Simulation summary

cubic MgZrF6, temperature: 300 by PET-MAD, anharmonic (SCPH), static frequency at 300 K, on a structure that the potential relaxed and DFT didn't -> lowest static optical phonon frequency at Γ (SCPH, ML potential, 300 K) 20 cm-1
NaAg2CoF6 (Fm-3m, cubic), temperature: 300 by PET-OMat, anharmonic (SCPH), static frequency at 300 K (on a structure that the potential relaxed and DFT didn't) -> lowest static optical phonon frequency at Γ (SCPH, ML potential, 300 K) -53 cm-1